{"formula": "monoclinic LiLa(CO3)2", "sg": "C2/c", "xc": "r2SCAN", "B/G": 2.65, "longitudinal speed of sound [km s⁻¹]": 6.12, "transverse sound velocity [km s⁻¹]": 3.07, "vm [km s⁻¹]": 3.44, "θD [K]": 456, "glass limit of κ_lat [W/m·K]": 1.4}
{"formula": "tetragonal Pt6ZnIn", "sg": "P4/mmm", "xc": "r2SCAN", "remark": "metallic, and in good metals electrons carry most of the heat", "B/G": 3.23, "longitudinal speed of sound [km s⁻¹]": 4.21, "transverse sound velocity [km s⁻¹]": 1.97, "vm [km s⁻¹]": 2.22, "θD [K]": 265, "glass limit of κ_lat [W/m·K]": 0.73}
{"formula": "tetragonal CoRh5Al4", "sg": "P4/mmm", "xc": "r2SCAN", "remark": "metallic, and in good metals electrons carry most of the heat", "B/G": 1.89, "longitudinal speed of sound [km s⁻¹]": 6.51, "transverse sound velocity [km s⁻¹]": 3.62, "vm [km s⁻¹]": 4.04, "θD [K]": 509, "glass limit of κ_lat [W/m·K]": 1.4}
{"formula": "hexagonal HfCrGe", "sg": "P-62m", "xc": "r2SCAN", "remark": "metallic, and in good metals electrons carry most of the heat", "B/G": 1.44, "longitudinal speed of sound [km s⁻¹]": 5.05, "transverse sound velocity [km s⁻¹]": 3.03, "vm [km s⁻¹]": 3.35, "θD [K]": 393, "glass limit of κ_lat [W/m·K]": 0.96}
{"formula": "triclinic C32H30CoN2O10", "sg": "P-1", "xc": "r²SCAN+rVV10", "B/G": 3.00, "longitudinal speed of sound [km s⁻¹]": 4.03, "transverse sound velocity [km s⁻¹]": 1.94, "vm [km s⁻¹]": 2.18, "θD [K]": 307, "glass limit of κ_lat [W/m·K]": 0.99}
{"formula": "tetragonal CaPdPtIn2", "sg": "P4/nmm", "xc": "r2SCAN", "remark": "metallic, and in good metals electrons carry most of the heat", "B/G": 4.97, "longitudinal speed of sound [km s⁻¹]": 3.58, "transverse sound velocity [km s⁻¹]": 1.43, "vm [km s⁻¹]": 1.62, "θD [K]": 172, "glass limit of κ_lat [W/m·K]": 0.46}
{"formula": "rhombohedral BiMgCo3O8", "sg": "R-3m", "xc": "r²SCAN+U", "B/G": 1.48, "longitudinal speed of sound [km s⁻¹]": 6.36, "transverse sound velocity [km s⁻¹]": 3.79, "vm [km s⁻¹]": 4.20, "θD [K]": 558, "glass limit of κ_lat [W/m·K]": 1.5}
{"formula": "MnPdPtAl", "sg": "F-43m", "xc": "r2SCAN", "remark": "metallic, and in good metals electrons carry most of the heat", "B/G": 5.40, "longitudinal speed of sound [km s⁻¹]": 4.45, "transverse sound velocity [km s⁻¹]": 1.72, "vm [km s⁻¹]": 1.94, "θD [K]": 237, "glass limit of κ_lat [W/m·K]": 0.73}
{"formula": "rhombohedral CoSi(BO3)2", "sg": "R-3", "xc": "r²SCAN+U", "B/G": 1.79, "longitudinal speed of sound [km s⁻¹]": 9.15, "transverse sound velocity [km s⁻¹]": 5.18, "vm [km s⁻¹]": 5.76, "θD [K]": 849, "glass limit of κ_lat [W/m·K]": 2.7}
{"formula": "BaCu4S4", "sg": "I4/m", "xc": "r2SCAN", "remark": "metallic, and in good metals electrons carry most of the heat", "B/G": 2.88, "longitudinal speed of sound [km s⁻¹]": 4.72, "transverse sound velocity [km s⁻¹]": 2.30, "vm [km s⁻¹]": 2.58, "θD [K]": 289, "glass limit of κ_lat [W/m·K]": 0.73}
{"formula": "Pd5GaAs", "sg": "P4/mmm", "xc": "r2SCAN", "remark": "metallic, and in good metals electrons carry most of the heat", "B/G": 2.58, "longitudinal speed of sound [km s⁻¹]": 4.96, "transverse sound velocity [km s⁻¹]": 2.50, "vm [km s⁻¹]": 2.81, "θD [K]": 336, "glass limit of κ_lat [W/m·K]": 0.90}
{"formula": "tetragonal LaTeS", "sg": "P4/nmm", "xc": "r²SCAN+rVV10", "remark": "metallic, and in good metals electrons carry most of the heat", "B/G": 2.08, "longitudinal speed of sound [km s⁻¹]": 4.28, "transverse sound velocity [km s⁻¹]": 2.32, "vm [km s⁻¹]": 2.58, "θD [K]": 256, "glass limit of κ_lat [W/m·K]": 0.55}
{"formula": "CsCl-type VRu", "xc": "r2SCAN", "remark": "metallic, and in good metals electrons carry most of the heat", "B/G": 2.51, "longitudinal speed of sound [km s⁻¹]": 6.39, "transverse sound velocity [km s⁻¹]": 3.26, "vm [km s⁻¹]": 3.65, "θD [K]": 457, "glass limit of κ_lat [W/m·K]": 1.3}
{"formula": "triclinic C12H10BiBr3N2", "sg": "P-1", "xc": "r²SCAN+rVV10", "B/G": 2.06, "longitudinal speed of sound [km s⁻¹]": 3.24, "transverse sound velocity [km s⁻¹]": 1.76, "vm [km s⁻¹]": 1.96, "θD [K]": 249, "glass limit of κ_lat [W/m·K]": 0.68}
{"formula": "Sr4Ga3Al", "sg": "Pmm2", "xc": "r2SCAN", "remark": "metallic, and in good metals electrons carry most of the heat", "B/G": 1.79, "longitudinal speed of sound [km s⁻¹]": 3.79, "transverse sound velocity [km s⁻¹]": 2.14, "vm [km s⁻¹]": 2.38, "θD [K]": 224, "glass limit of κ_lat [W/m·K]": 0.45}
{"formula": "tetragonal Mg2Ir5SiB2", "sg": "P4/mbm", "xc": "r2SCAN", "remark": "metallic, and in good metals electrons carry most of the heat", "B/G": 2.05, "longitudinal speed of sound [km s⁻¹]": 5.53, "transverse sound velocity [km s⁻¹]": 3.01, "vm [km s⁻¹]": 3.36, "θD [K]": 430, "glass limit of κ_lat [W/m·K]": 1.2}
{"formula": "Ba5Pd2Bi", "sg": "I4/mcm", "xc": "r2SCAN", "remark": "metallic, and in good metals electrons carry most of the heat", "B/G": 2.53, "longitudinal speed of sound [km s⁻¹]": 2.46, "transverse sound velocity [km s⁻¹]": 1.25, "vm [km s⁻¹]": 1.40, "θD [K]": 124, "glass limit of κ_lat [W/m·K]": 0.24}
{"formula": "monoclinic Ca2MgAu2In3", "sg": "Cm", "xc": "r2SCAN", "remark": "metallic, and in good metals electrons carry most of the heat", "B/G": 1.89, "longitudinal speed of sound [km s⁻¹]": 3.74, "transverse sound velocity [km s⁻¹]": 2.08, "vm [km s⁻¹]": 2.32, "θD [K]": 241, "glass limit of κ_lat [W/m·K]": 0.54}
{"formula": "monoclinic TlOsBr6", "sg": "C2/c", "xc": "r²SCAN+rVV10", "B/G": 2.63, "longitudinal speed of sound [km s⁻¹]": 1.90, "transverse sound velocity [km s⁻¹]": 0.95, "vm [km s⁻¹]": 1.07, "θD [K]": 102, "glass limit of κ_lat [W/m·K]": 0.22}
{"formula": "tetragonal SrLa2In9", "sg": "P4/mmm", "xc": "r2SCAN", "remark": "metallic, and in good metals electrons carry most of the heat", "B/G": 1.74, "longitudinal speed of sound [km s⁻¹]": 3.47, "transverse sound velocity [km s⁻¹]": 1.98, "vm [km s⁻¹]": 2.20, "θD [K]": 217, "glass limit of κ_lat [W/m·K]": 0.46}
{"formula": "orthorhombic KNaGeO3", "sg": "Pna2_1", "xc": "r2SCAN", "B/G": 1.88, "longitudinal speed of sound [km s⁻¹]": 4.98, "transverse sound velocity [km s⁻¹]": 2.78, "vm [km s⁻¹]": 3.09, "θD [K]": 377, "glass limit of κ_lat [W/m·K]": 0.98}
{"formula": "monoclinic Al(OH)2I·2H2O", "sg": "C2/c", "xc": "r²SCAN+rVV10", "B/G": 2.31, "longitudinal speed of sound [km s⁻¹]": 3.75, "transverse sound velocity [km s⁻¹]": 1.97, "vm [km s⁻¹]": 2.20, "θD [K]": 288, "glass limit of κ_lat [W/m·K]": 0.83}
{"formula": "hexagonal Zr6AuSn2", "sg": "P-62m", "xc": "r2SCAN", "remark": "metallic, and in good metals electrons carry most of the heat", "B/G": 2.13, "longitudinal speed of sound [km s⁻¹]": 4.85, "transverse sound velocity [km s⁻¹]": 2.61, "vm [km s⁻¹]": 2.91, "θD [K]": 307, "glass limit of κ_lat [W/m·K]": 0.70}
{"formula": "monoclinic UO2(H2AsO4)2·H2O", "sg": "C2/c", "xc": "r²SCAN+rVV10", "B/G": 1.91, "longitudinal speed of sound [km s⁻¹]": 3.65, "transverse sound velocity [km s⁻¹]": 2.03, "vm [km s⁻¹]": 2.26, "θD [K]": 308, "glass limit of κ_lat [W/m·K]": 0.90}
{"formula": "monoclinic Si(SeO3)2", "sg": "P2_1/c", "xc": "r2SCAN", "B/G": 1.53, "longitudinal speed of sound [km s⁻¹]": 5.13, "transverse sound velocity [km s⁻¹]": 3.03, "vm [km s⁻¹]": 3.36, "θD [K]": 424, "glass limit of κ_lat [W/m·K]": 1.1}
{"formula": "tetragonal ScHf2ZnN", "sg": "P4/mmm", "xc": "r2SCAN", "remark": "metallic, and in good metals electrons carry most of the heat", "B/G": 1.49, "longitudinal speed of sound [km s⁻¹]": 5.38, "transverse sound velocity [km s⁻¹]": 3.20, "vm [km s⁻¹]": 3.54, "θD [K]": 413, "glass limit of κ_lat [W/m·K]": 1.0}
{"formula": "monoclinic sodium indium double tungstate", "sg": "P2/c", "xc": "r2SCAN", "B/G": 2.05, "longitudinal speed of sound [km s⁻¹]": 4.67, "transverse sound velocity [km s⁻¹]": 2.54, "vm [km s⁻¹]": 2.83, "θD [K]": 365, "glass limit of κ_lat [W/m·K]": 1.0}
{"formula": "orthorhombic Ba3P3I2", "sg": "Pnma", "xc": "r²SCAN+rVV10", "remark": "metallic, and in good metals electrons carry most of the heat", "B/G": 1.79, "longitudinal speed of sound [km s⁻¹]": 3.49, "transverse sound velocity [km s⁻¹]": 1.98, "vm [km s⁻¹]": 2.20, "θD [K]": 201, "glass limit of κ_lat [W/m·K]": 0.39}
{"formula": "Sr2Rh4GeAs3", "sg": "P-4m2", "xc": "r2SCAN", "remark": "metallic, and in good metals electrons carry most of the heat", "B/G": 2.70, "longitudinal speed of sound [km s⁻¹]": 4.78, "transverse sound velocity [km s⁻¹]": 2.38, "vm [km s⁻¹]": 2.67, "θD [K]": 300, "glass limit of κ_lat [W/m·K]": 0.75}
{"formula": "Ca3Pt2Ge4", "sg": "C2/m", "xc": "r2SCAN", "remark": "metallic, and in good metals electrons carry most of the heat", "B/G": 1.99, "longitudinal speed of sound [km s⁻¹]": 4.12, "transverse sound velocity [km s⁻¹]": 2.26, "vm [km s⁻¹]": 2.52, "θD [K]": 272, "glass limit of κ_lat [W/m·K]": 0.63}
{"formula": "CaSc4Au5", "sg": "P4/mmm", "xc": "r2SCAN", "remark": "metallic, and in good metals electrons carry most of the heat", "B/G": 2.62, "longitudinal speed of sound [km s⁻¹]": 3.88, "transverse sound velocity [km s⁻¹]": 1.95, "vm [km s⁻¹]": 2.19, "θD [K]": 240, "glass limit of κ_lat [W/m·K]": 0.59}
{"formula": "hexagonal Ta4Zn3", "sg": "P6/mmm", "xc": "r2SCAN", "remark": "metallic, and in good metals electrons carry most of the heat", "B/G": 1.56, "longitudinal speed of sound [km s⁻¹]": 5.04, "transverse sound velocity [km s⁻¹]": 2.96, "vm [km s⁻¹]": 3.28, "θD [K]": 389, "glass limit of κ_lat [W/m·K]": 0.96}